AgSnInSe3(010) surface [Cmcm], 13.4 Å film by HISS => calculated smallest direct gap 1.925 eV
Sn4SbAs2 [I-42m], Cd-for-Sb substitution, 1 in 5 by HSE06 hybrid DFT => density of electronic states g(E) within roughly 0.4 eV on either side of the Fermi level 0.204 states/eV per atom
FeRhNi2 [I4/mmm], (100) surface, 5.3 Å film by DFT (PBEsol) => net magnetization 1.27 μ_B/atom
PtGaGe(110) surface [F-43m], 4.2 Å film by HSE06 hybrid DFT => vacuum work function 4.62 eV